DFT results

| Compound | Symmetry | System | Theory | Result |
|---|---|---|---|---|
| Rh2B | Pnnm | at 4 GPa | optPBE-vdW | atomic volume 12.1 A^3/atom |
| tetragonal Sn2LaCsO6 | P4/mmm, tetragonal | -1.5% uniaxial strain along [001], other dimensions held | SevenNet-0 (machine-learned potential) | elastic strain energy 2.629 meV/atom; axial stress under uniaxial loading (tensile positive) -4.009 GPa |